Calculations on YRuB$_{2}$ (space group Pnma, orthorhombic) (r2SCAN structure, axes b < a < c) with LAK + Boltzmann transport with a constant mean free path (remark: the same calculation in r2SCAN missed its lab check) yield an ordinary weak-field Hall coefficient at 295 K (negative if electron-like) (field along a) of 2.88 ×10⁻¹⁰ m³/C, an ordinary weak-field Hall coefficient at 295 K (negative if electron-like) (field along b) of 6.59 ×10⁻¹⁰ m³/C, an ordinary weak-field Hall coefficient at 295 K (negative if electron-like) (field along c) of 4.05 ×10⁻¹⁰ m³/C and an ordinary weak-field Hall coefficient at 295 K (negative if electron-like) (averaged over directions) of 4.51 ×10⁻¹⁰ m³/C.
Calculations on Pd$_{5}$AlI$_{2}$ (space group I4/mmm, tetragonal) (r2SCAN structure) with r²SCAN+SOC + Boltzmann transport with a constant mean free path (remark: the same calculation in r2SCAN missed its lab check; without dispersion, so weakly bound layers or chains may lie too far apart; so anisotropic that a polycrystal's value can lie far from the mean) yield an ordinary weak-field Hall coefficient at 295 K (negative if electron-like) (field along a) of -1.49 ×10⁻¹⁰ m³/C, an ordinary weak-field Hall coefficient at 295 K (negative if electron-like) (field along c) of -5.07 ×10⁻¹⁰ m³/C and an ordinary weak-field Hall coefficient at 295 K (negative if electron-like) (averaged over directions) of -2.68 ×10⁻¹⁰ m³/C.
With HSE06 + Boltzmann transport with a constant mean free path, we obtain for LuGe$_{2}$ (space group Cmcm, orthorhombic) (r2SCAN structure, axes c < a < b) (remark: the same calculation in r2SCAN missed its lab check; so anisotropic that a polycrystal's value can lie far from the mean) an ordinary weak-field Hall coefficient at 295 K (negative if electron-like) (field along a) of 2.45 ×10⁻¹⁰ m³/C, an ordinary weak-field Hall coefficient at 295 K (negative if electron-like) (field along b) of 1.14 ×10⁻¹⁰ m³/C, an ordinary weak-field Hall coefficient at 295 K (negative if electron-like) (field along c) of 5.12 ×10⁻¹⁰ m³/C and an ordinary weak-field Hall coefficient at 295 K (negative if electron-like) (averaged over directions) of 2.90 ×10⁻¹⁰ m³/C.
Calculations on NiH (space group Fm-3m) (r2SCAN structure) with LAK + Boltzmann transport with a constant relaxation time (remark: the same calculation in r2SCAN missed its lab check on Hall coefficients for a constant mean free path) yield an ordinary weak-field Hall coefficient at 295 K (negative if electron-like) of -0.848 ×10⁻¹⁰ m³/C.
Calculations on TaMoN (space group P4/nmm, tetragonal) (r2SCAN structure) with HSE06 + Boltzmann transport with a constant relaxation time (remark: the same calculation in r2SCAN missed its lab check on Hall coefficients for a constant mean free path; the lattice has imaginary phonons at 295 K in one or more functionals; so anisotropic that a polycrystal's value can lie far from the mean) yield an ordinary weak-field Hall coefficient at 295 K (negative if electron-like) (field along a) of -0.951 ×10⁻¹⁰ m³/C, an ordinary weak-field Hall coefficient at 295 K (negative if electron-like) (field along c) of -1.27 ×10⁻¹⁰ m³/C and an ordinary weak-field Hall coefficient at 295 K (negative if electron-like) (averaged over directions) of -1.06 ×10⁻¹⁰ m³/C.
With r²SCAN+SOC + Boltzmann transport with a constant mean free path, we obtain for LaOs$_{4}$Sb$_{12}$ (space group Im$\bar{3}$, cubic) (r2SCAN structure) (remark: the same calculation in r2SCAN missed its lab check) an ordinary weak-field Hall coefficient at 295 K (negative if electron-like) of 21.5 ×10⁻¹⁰ m³/C.
With r²SCAN + Boltzmann transport with a constant mean free path, we obtain for D024 TiPt$_{3}$ (space group P6$_{3}$/mmc, hexagonal) (r2SCAN structure) (remark: this method missed its lab check) an ordinary weak-field Hall coefficient at 295 K (negative if electron-like) (field along a) of 2.94 ×10⁻¹⁰ m³/C, an ordinary weak-field Hall coefficient at 295 K (negative if electron-like) (field along c) of 74.9 ×10⁻¹⁰ m³/C and an ordinary weak-field Hall coefficient at 295 K (negative if electron-like) (averaged over directions) of 26.9 ×10⁻¹⁰ m³/C.
Calculations on TaIrSi (space group Pnma, orthorhombic) (r2SCAN structure, axes b < a < c) with PBEsol + Boltzmann transport with a constant mean free path (remark: the same calculation in r2SCAN missed its lab check; a component's sign depends on the scattering that is assumed) yield an ordinary weak-field Hall coefficient at 295 K (negative if electron-like) (field along a) of 1.43 ×10⁻¹⁰ m³/C, an ordinary weak-field Hall coefficient at 295 K (negative if electron-like) (field along b) of 3.76 ×10⁻¹⁰ m³/C, an ordinary weak-field Hall coefficient at 295 K (negative if electron-like) (field along c) of -11.3 ×10⁻¹⁰ m³/C and an ordinary weak-field Hall coefficient at 295 K (negative if electron-like) (averaged over directions) of -2.02 ×10⁻¹⁰ m³/C.
Calculations on Li$_{2}$MgTl (space group Fm$\bar{3}$m, cubic) (r2SCAN structure) with r²SCAN+SOC + Boltzmann transport with a constant mean free path (remark: the same calculation in r2SCAN missed its lab check) yield an ordinary weak-field Hall coefficient at 295 K (negative if electron-like) of 1.04 ×10⁻¹⁰ m³/C.
With r²SCAN + Boltzmann transport with a constant relaxation time, we obtain for CaZnGe (space group P6$_{3}$/mmc, hexagonal) (r2SCAN structure) (remark: this method missed its lab check on Hall coefficients for a constant mean free path; the mean Hall coefficient's sign depends on the scattering that is assumed) an ordinary weak-field Hall coefficient at 295 K (negative if electron-like) (field along a) of 68.2 ×10⁻¹⁰ m³/C, an ordinary weak-field Hall coefficient at 295 K (negative if electron-like) (field along c) of 401 ×10⁻¹⁰ m³/C and an ordinary weak-field Hall coefficient at 295 K (negative if electron-like) (averaged over directions) of 179 ×10⁻¹⁰ m³/C.
With r²SCAN + Boltzmann transport with a constant mean free path, we obtain for CoIn$_{3}$ (space group P4$_{2}$/mnm, tetragonal) (r2SCAN structure) (remark: this method missed its lab check; the mean Hall coefficient's sign depends on the scattering that is assumed; the bands' parts of the mean Hall coefficient nearly cancel, so unequal scattering could change even its sign) an ordinary weak-field Hall coefficient at 295 K (negative if electron-like) (field along a) of 6.73 ×10⁻¹⁰ m³/C, an ordinary weak-field Hall coefficient at 295 K (negative if electron-like) (field along c) of -11.5 ×10⁻¹⁰ m³/C and an ordinary weak-field Hall coefficient at 295 K (negative if electron-like) (averaged over directions) of 0.635 ×10⁻¹⁰ m³/C.
With HSE06 + Boltzmann transport with a constant mean free path, we obtain for LaIr$_{2}$As$_{2}$ (space group P4/nmm, tetragonal) (r2SCAN structure) (remark: the same calculation in r2SCAN missed its lab check) an ordinary weak-field Hall coefficient at 295 K (negative if electron-like) (field along a) of 1.78 ×10⁻¹⁰ m³/C, an ordinary weak-field Hall coefficient at 295 K (negative if electron-like) (field along c) of 5.55 ×10⁻¹⁰ m³/C and an ordinary weak-field Hall coefficient at 295 K (negative if electron-like) (averaged over directions) of 3.04 ×10⁻¹⁰ m³/C.
With HSE06 + Boltzmann transport with a constant relaxation time, we obtain for La$_{2}$Zn$_{17}$ (space group R$\bar{3}$m, rhombohedral) (r2SCAN structure) (remark: the same calculation in r2SCAN missed its lab check on Hall coefficients for a constant mean free path) an ordinary weak-field Hall coefficient at 295 K (negative if electron-like) (field along a) of 0.839 ×10⁻¹⁰ m³/C, an ordinary weak-field Hall coefficient at 295 K (negative if electron-like) (field along c) of 3.94 ×10⁻¹⁰ m³/C and an ordinary weak-field Hall coefficient at 295 K (negative if electron-like) (averaged over directions) of 1.87 ×10⁻¹⁰ m³/C.
Calculations on Hf2PbC (space group P63/mmc) (r2SCAN structure) with r²SCAN + Boltzmann transport with a constant mean free path (remark: this method missed its lab check; so anisotropic that a polycrystal's value can lie far from the mean) yield an ordinary weak-field Hall coefficient at 295 K (negative if electron-like) (field along a) of -1.71 ×10⁻¹⁰ m³/C, an ordinary weak-field Hall coefficient at 295 K (negative if electron-like) (field along c) of -1.43 ×10⁻¹⁰ m³/C and an ordinary weak-field Hall coefficient at 295 K (negative if electron-like) (averaged over directions) of -1.61 ×10⁻¹⁰ m³/C.
With r²SCAN + Boltzmann transport with electron-phonon scattering, we obtain for delta′-Al$_{3}$Li (remark: this method missed its lab check on Hall coefficients for a constant mean free path) an ordinary weak-field Hall coefficient at 295 K (negative if electron-like) of 0.199 ×10⁻¹⁰ m³/C and a phonon-limited Hall mobility at 295 K of 4.3 cm²/(V s).
Calculations on Ir3Ge7 (space group Im-3m) (r2SCAN structure) with r²SCAN + Boltzmann transport with a constant relaxation time (remark: this method missed its lab check on Hall coefficients for a constant mean free path) yield an ordinary weak-field Hall coefficient at 295 K (negative if electron-like) of 122 ×10⁻¹⁰ m³/C.
Calculations on CuNbTe$_{2}$ (space group P2$_{1}$/m, monoclinic) (r2SCAN structure, axes b < a < c) with r²SCAN + Boltzmann transport with a constant mean free path (remark: this method missed its lab check; the bands' parts of the mean Hall coefficient nearly cancel, so unequal scattering could change even its sign; so anisotropic that a polycrystal's value can lie far from the mean) yield an ordinary weak-field Hall coefficient at 295 K (negative if electron-like) (averaged over directions) of 2.50 ×10⁻¹⁰ m³/C.
With r²SCAN+SOC + Boltzmann transport with a constant relaxation time, we obtain for B2 AuCd (space group Pm-3m) (r2SCAN structure) (remark: the same calculation in r2SCAN missed its lab check on Hall coefficients for a constant mean free path; the lattice has imaginary phonons at 295 K in one or more functionals; the mean Hall coefficient's sign depends on the scattering that is assumed) an ordinary weak-field Hall coefficient at 295 K (negative if electron-like) of -0.086 ×10⁻¹⁰ m³/C.
With HSE06 + Boltzmann transport with a constant relaxation time, we obtain for RbIn4 (space group I4/mmm) (r2SCAN structure) (remark: the same calculation in r2SCAN missed its lab check on Hall coefficients for a constant mean free path; a component's sign depends on the scattering that is assumed; so anisotropic that a polycrystal's value can lie far from the mean) an ordinary weak-field Hall coefficient at 295 K (negative if electron-like) (field along a) of -2.09 ×10⁻¹⁰ m³/C, an ordinary weak-field Hall coefficient at 295 K (negative if electron-like) (field along c) of 2.32 ×10⁻¹⁰ m³/C and an ordinary weak-field Hall coefficient at 295 K (negative if electron-like) (averaged over directions) of -0.617 ×10⁻¹⁰ m³/C.
With r²SCAN+SOC + Boltzmann transport with a constant relaxation time, we obtain for Ni$_{4}$Au$_{2}$Si$_{7}$ (space group C2/m, monoclinic) (r2SCAN structure, axes b < c < a) (remark: the same calculation in r2SCAN missed its lab check on Hall coefficients for a constant mean free path; so anisotropic that a polycrystal's value can lie far from the mean) an ordinary weak-field Hall coefficient at 295 K (negative if electron-like) (averaged over directions) of 8.01 ×10⁻¹⁰ m³/C.
Calculations on Ca$_{3}$Pd (space group Pnma, orthorhombic) (r2SCAN structure, axes c < a < b) with r²SCAN+SOC + Boltzmann transport with a constant mean free path (remark: the same calculation in r2SCAN missed its lab check; the mean Hall coefficient's sign depends on the scattering that is assumed) yield an ordinary weak-field Hall coefficient at 295 K (negative if electron-like) (field along a) of 1.29 ×10⁻¹⁰ m³/C, an ordinary weak-field Hall coefficient at 295 K (negative if electron-like) (field along b) of 1.37 ×10⁻¹⁰ m³/C, an ordinary weak-field Hall coefficient at 295 K (negative if electron-like) (field along c) of 5.82 ×10⁻¹⁰ m³/C and an ordinary weak-field Hall coefficient at 295 K (negative if electron-like) (averaged over directions) of 2.83 ×10⁻¹⁰ m³/C.
With r²SCAN+SOC + Boltzmann transport with a constant relaxation time, we obtain for LuCoGe$_{2}$ (space group Cmcm, orthorhombic) (r2SCAN structure, axes a < c < b) (remark: the same calculation in r2SCAN missed its lab check on Hall coefficients for a constant mean free path; so anisotropic that a polycrystal's value can lie far from the mean) an ordinary weak-field Hall coefficient at 295 K (negative if electron-like) (field along a) of 2.54 ×10⁻¹⁰ m³/C, an ordinary weak-field Hall coefficient at 295 K (negative if electron-like) (field along b) of 0.452 ×10⁻¹⁰ m³/C, an ordinary weak-field Hall coefficient at 295 K (negative if electron-like) (field along c) of 1.29 ×10⁻¹⁰ m³/C and an ordinary weak-field Hall coefficient at 295 K (negative if electron-like) (averaged over directions) of 1.43 ×10⁻¹⁰ m³/C.
Calculations on LiPt (space group P$\bar{6}$m2, hexagonal) (r2SCAN structure) with LAK + Boltzmann transport with a constant relaxation time (remark: the same calculation in r2SCAN missed its lab check on Hall coefficients for a constant mean free path; the mean Hall coefficient's sign depends on the scattering that is assumed; so anisotropic that a polycrystal's value can lie far from the mean) yield an ordinary weak-field Hall coefficient at 295 K (negative if electron-like) (field along a) of -0.674 ×10⁻¹⁰ m³/C, an ordinary weak-field Hall coefficient at 295 K (negative if electron-like) (field along c) of 2.14 ×10⁻¹⁰ m³/C and an ordinary weak-field Hall coefficient at 295 K (negative if electron-like) (averaged over directions) of 0.263 ×10⁻¹⁰ m³/C.
Calculations on CaAuBi (space group F$\bar{4}$3m, cubic) (r2SCAN structure) with HSE06 + Boltzmann transport with a constant relaxation time (remark: the same calculation in r2SCAN missed its lab check on Hall coefficients for a constant mean free path; without dispersion, so weakly bound layers or chains may lie too far apart; its Fermi surface is small, so slight doping could change this greatly) yield an ordinary weak-field Hall coefficient at 295 K (negative if electron-like) of -102 ×10⁻¹⁰ m³/C.
Calculations on C15 NbBe$_{2}$ (r2SCAN structure) with PBEsol + Boltzmann transport with a constant mean free path (remark: the same calculation in r2SCAN missed its lab check) yield an ordinary weak-field Hall coefficient at 295 K (negative if electron-like) of 1.21 ×10⁻¹⁰ m³/C.
With r²SCAN + Boltzmann transport with a constant mean free path, we obtain for LiYGa4 (space group P-6m2) (r2SCAN structure) (remark: this method missed its lab check; the mean Hall coefficient's sign depends on the scattering that is assumed; the bands' parts of the mean Hall coefficient nearly cancel, so unequal scattering could change even its sign) an ordinary weak-field Hall coefficient at 295 K (negative if electron-like) (field along a) of -42.7 ×10⁻¹⁰ m³/C, an ordinary weak-field Hall coefficient at 295 K (negative if electron-like) (field along c) of 8.42 ×10⁻¹⁰ m³/C and an ordinary weak-field Hall coefficient at 295 K (negative if electron-like) (averaged over directions) of -25.7 ×10⁻¹⁰ m³/C.
With PBEsol + Boltzmann transport with a constant relaxation time, we obtain for ScRh$_{3}$C (space group Pm$\bar{3}$m, cubic) (r2SCAN structure) (remark: the same calculation in r2SCAN missed its lab check on Hall coefficients for a constant mean free path; its Fermi surface is small, so slight doping could change this greatly) an ordinary weak-field Hall coefficient at 295 K (negative if electron-like) of 150 ×10⁻¹⁰ m³/C.
Calculations on Rb2Hg7 (space group P-3m1) (r2SCAN structure) with LAK + Boltzmann transport with a constant relaxation time (remark: the same calculation in r2SCAN missed its lab check on Hall coefficients for a constant mean free path) yield an ordinary weak-field Hall coefficient at 295 K (negative if electron-like) (field along a) of -5.47 ×10⁻¹⁰ m³/C, an ordinary weak-field Hall coefficient at 295 K (negative if electron-like) (field along c) of 6.83 ×10⁻¹⁰ m³/C and an ordinary weak-field Hall coefficient at 295 K (negative if electron-like) (averaged over directions) of -1.37 ×10⁻¹⁰ m³/C.
Calculations on delta-yttrium dihydride (r2SCAN structure) with r²SCAN + Boltzmann transport with a constant relaxation time (remark: this method missed its lab check on Hall coefficients for a constant mean free path) yield an ordinary weak-field Hall coefficient at 295 K (negative if electron-like) of -0.049 ×10⁻¹⁰ m³/C.
With r²SCAN + Boltzmann transport with a constant mean free path, we obtain for ZrNiSi (space group Pnma, orthorhombic) (r2SCAN structure, axes b < a < c) (remark: this method missed its lab check; the bands' parts of the mean Hall coefficient nearly cancel, so unequal scattering could change even its sign) an ordinary weak-field Hall coefficient at 295 K (negative if electron-like) (field along a) of -109 ×10⁻¹⁰ m³/C, an ordinary weak-field Hall coefficient at 295 K (negative if electron-like) (field along b) of 3.37 ×10⁻¹⁰ m³/C, an ordinary weak-field Hall coefficient at 295 K (negative if electron-like) (field along c) of 48.9 ×10⁻¹⁰ m³/C and an ordinary weak-field Hall coefficient at 295 K (negative if electron-like) (averaged over directions) of -19.0 ×10⁻¹⁰ m³/C.
Calculations on BaAlGe (space group P-6m2) (r2SCAN structure) with r²SCAN+SOC + Boltzmann transport with a constant mean free path (remark: the same calculation in r2SCAN missed its lab check; the lattice has imaginary phonons at 295 K in one or more functionals; so anisotropic that a polycrystal's value can lie far from the mean) yield an ordinary weak-field Hall coefficient at 295 K (negative if electron-like) (field along a) of 3.17 ×10⁻¹⁰ m³/C, an ordinary weak-field Hall coefficient at 295 K (negative if electron-like) (field along c) of -3.11 ×10⁻¹⁰ m³/C and an ordinary weak-field Hall coefficient at 295 K (negative if electron-like) (averaged over directions) of 1.08 ×10⁻¹⁰ m³/C.
Calculations on RhGa3 (space group P42/mnm) (r2SCAN structure) with r²SCAN+SOC + Boltzmann transport with a constant relaxation time (remark: the same calculation in r2SCAN missed its lab check on Hall coefficients for a constant mean free path; a component's sign depends on the scattering that is assumed) yield an ordinary weak-field Hall coefficient at 295 K (negative if electron-like) (field along a) of -0.997 ×10⁻¹⁰ m³/C, an ordinary weak-field Hall coefficient at 295 K (negative if electron-like) (field along c) of -37.7 ×10⁻¹⁰ m³/C and an ordinary weak-field Hall coefficient at 295 K (negative if electron-like) (averaged over directions) of -13.2 ×10⁻¹⁰ m³/C.